Simulation summary

We ran r2SCAN+D4 on a Sr_{In} center (3-fold site) in rhombohedral In3Se4 (space group No. 166) (substitution level 1/12) (remark: doubtful) and found that its density of electronic states g(E) within roughly 0.4 eV on either side of the Fermi level is 0.177 states/eV per atom.
We ran DFT (r2SCAN) on a Pt_{Ni} center in tetragonal nickel cobaltite (space group No. 141) (substitution level 1/4) (remark: doubtful: the cells may be in different spin or electronic states, so their differences needn't come from the stated change) and found that its density of electronic states g(E) within roughly 0.4 eV on either side of the Fermi level is 0.387 states/eV per atom, its spin polarization ratio near the Fermi energy is -48.76 % and its total spin magnetic moment of the cell is 4.006 μB.
When hexagonal Hf5GaSb3 (space group No. 193) is calculated with BLYP, the density of electronic states g(E) within roughly 0.4 eV on either side of the Fermi level is 0.415 states/eV per atom.
When cubic TaCo2 (space group No. 227) is calculated with DFT-LDA, the density of electronic states g(E) within roughly 0.4 eV on either side of the Fermi level is 1.417 states/eV per atom, the spin polarization ratio near the Fermi energy is -6.70 % and the maximum local spin moment is 0.232 μB.
When a Co_{Ni} center in tetragonal HfNiSi2 (space group No. 129) (substitution level 1/8) is calculated with r2SCAN+rVV10, the density of electronic states g(E) within roughly 0.4 eV on either side of the Fermi level is 0.519 states/eV per atom, the spin polarization ratio near the Fermi energy is 2.55 %, the total spin magnetic moment of the cell is 2.11 μB and the maximum local spin moment is 1.075 μB.
We ran hybrid DFT (HSE06) on a Ta_{Ti} center in tetragonal TiV5Sn2 (space group No. 115) (substitution level 1/4) (remark: doubtful: the cells may differ in a second way, such as a distortion that only some of them made, so their differences needn't come from the stated change) and found that its density of electronic states g(E) within roughly 0.4 eV on either side of the Fermi level is 0.793 states/eV per atom.
We ran HISS on a V_{Ge} (q = 0) center (6-fold site) in tetragonal SrNiGe3 (space group No. 107) (cell size N_atoms = 25) and found that its density of electronic states g(E) within roughly 0.4 eV on either side of the Fermi level is 0.286 states/eV per atom.
When trigonal Mg2Y3Al (space group No. 164) is calculated with TM, the density of electronic states g(E) within roughly 0.4 eV on either side of the Fermi level is 0.847 states/eV per atom.
We ran DFT (r2SCAN) on cubic LaAg5 (space group No. 216) and found that its density of electronic states g(E) within roughly 0.4 eV on either side of the Fermi level is 0.488 states/eV per atom.
We ran DFT (PBEsol) on MnCu2Ga (space group Fm-3m) and found that its density of electronic states g(E) within roughly 0.4 eV on either side of the Fermi level is 0.364 states/eV per atom, its spin polarization ratio near the Fermi energy is -8.43 % and its maximum local spin moment is 3.413 μB.
We ran DFT-LDA on a neutral H interstitial in Y2SnC (space group R-3m) (28-atom cell) and found that its density of electronic states g(E) within roughly 0.4 eV on either side of the Fermi level is 0.341 states/eV per atom.
We ran DFT (PBEsol) on a neutral La vacancy in LaPd4Al (space group Cmmm) (36-atom cell) and found that its density of electronic states g(E) within roughly 0.4 eV on either side of the Fermi level is 0.378 states/eV per atom.
When a V_{Ir} (q = 0) center (site 1 of 2) in hexagonal BaIr (space group No. 194) (cell size N_atoms = 32) is calculated with DFT (PBEsol), the density of electronic states g(E) within roughly 0.4 eV on either side of the Fermi level is 1.145 states/eV per atom.
We ran MS-PBEl on an As_{Ge} center in trigonal Zr3TiVGe3 (space group No. 162) (substitution level 1/12) and found that its density of electronic states g(E) within roughly 0.4 eV on either side of the Fermi level is 0.559 states/eV per atom.
We ran DFT (r2SCAN) on a Cu_{i} (q = 0) center in orthorhombic CuPS (space group No. 62) (cell size N_atoms = 24) and found that its density of electronic states g(E) within roughly 0.4 eV on either side of the Fermi level is 0.094 states/eV per atom.
We ran OFR2 on a Co_{Fe} (q = 0) center in cubic NbFeCo4 (space group No. 216) (cell size N_atoms = 24) and found that its density of electronic states g(E) within roughly 0.4 eV on either side of the Fermi level is 1.210 states/eV per atom, its spin polarization ratio near the Fermi energy is -57.72 %, its total spin magnetic moment of the cell is 26.86 μB and its maximum local spin moment is 2.718 μB.
We ran hybrid DFT (HSE06) on a P_{Se} center (next to 2 Ca and 4 La) in orthorhombic CaLa3Se4 (space group No. 65) (substitution level 1/16) and found that its density of electronic states g(E) within roughly 0.4 eV on either side of the Fermi level is 0.389 states/eV per atom.
When a neutral Mo vacancy in W2MoN3 (space group P-6m2) (24-atom cell) is calculated with vdW-DF, the density of electronic states g(E) within roughly 0.4 eV on either side of the Fermi level is 0.465 states/eV per atom.
When monoclinic Ba2CuAuAs2 (space group No. 12) is calculated with vdW-DF, the density of electronic states g(E) within roughly 0.4 eV on either side of the Fermi level is 0.138 states/eV per atom.
We ran DFT (r2SCAN) on a Sn_{Al} center (site 3 of 4) in monoclinic Ru5Rh2Al7 (space group No. 10) (substitution level 1/14) and found that its density of electronic states g(E) within roughly 0.4 eV on either side of the Fermi level is 0.530 states/eV per atom.
When a Cu_{Ag} center in tetragonal YPtAg2 (space group No. 139) (substitution level 1/18) is calculated with r2SCAN+SOC, the density of electronic states g(E) within roughly 0.4 eV on either side of the Fermi level is 0.298 states/eV per atom.
When orthorhombic SrCu2O3 (space group No. 59) is calculated with vdW-DF2, the density of electronic states g(E) within roughly 0.4 eV on either side of the Fermi level is 0.304 states/eV per atom.
We ran DFT (PBEsol) on a Cd_{Mn} center in orthorhombic MnBiO4 (space group No. 65) (substitution level 1/4) and found that its density of electronic states g(E) within roughly 0.4 eV on either side of the Fermi level is 0.235 states/eV per atom, its spin polarization ratio near the Fermi energy is 15.75 %, its total spin magnetic moment of the cell is 8.903 μB and its maximum local spin moment is 2.692 μB.
When Pb substituting for Ge in ScGe (space group Pnma) (12.5% Pb) is calculated with OFR2, the density of electronic states g(E) within roughly 0.4 eV on either side of the Fermi level is 0.508 states/eV per atom.
When a Sn_{Cu} center in B2 PdCu (space group No. 221) (substitution level 1/16) is calculated with DFT (PBEsol), the density of electronic states g(E) within roughly 0.4 eV on either side of the Fermi level is 0.650 states/eV per atom.
When cubic Cm3CdO4 (space group No. 221) is calculated with hybrid DFT (HSE06) (remark: not the ground state; doubtful), the density of electronic states g(E) within roughly 0.4 eV on either side of the Fermi level is 0.299 states/eV per atom and the spin polarization ratio near the Fermi energy is -9.76 %.
We ran DFT-LDA on a Cr_{Ti} center in tetragonal Ag2CuTiS4 (space group No. 121) (substitution level 1/4) and found that its density of electronic states g(E) within roughly 0.4 eV on either side of the Fermi level is 0.469 states/eV per atom.
When a neutral Ba-on-Mg antisite in Ba2SrMgO (space group P4/mmm) (30-atom cell) is calculated with DFT-LDA, the density of electronic states g(E) within roughly 0.4 eV on either side of the Fermi level is 0.790 states/eV per atom.
We ran r2SCAN+SOC on a V_{Zn} (q = 0) center (site 1 of 3) in rhombohedral ordered Mg1.5Zn1.5La (space group No. 160) (cell size N_atoms = 32) and found that its density of electronic states g(E) within roughly 0.4 eV on either side of the Fermi level is 0.436 states/eV per atom.
We ran DFT (r2SCAN) on Nb2Rh3Zn (space group P4/mmm) and found that its density of electronic states g(E) within roughly 0.4 eV on either side of the Fermi level is 0.752 states/eV per atom.
When a Ce_{La} center in tetragonal LaPdGa5 (space group No. 123) (substitution level 1/4) is calculated with DFT (r2SCAN), the density of electronic states g(E) within roughly 0.4 eV on either side of the Fermi level is 0.484 states/eV per atom.
When an O_{F} center in orthorhombic Sr5Pb3F (space group No. 69) (substitution level 1/4) is calculated with hybrid DFT (HSE06), the density of electronic states g(E) within roughly 0.4 eV on either side of the Fermi level is 0.500 states/eV per atom.